Simulation summary

Within r²SCAN, Nb(i) migration in TiSi2 (titanium disilicide) (Fddd, orthorhombic) (cell setting with a < b < c) (remark: not checked against measurements) is found to have a true interstitial energy above the ground-state configuration on a host lattice site of 0.44 eV.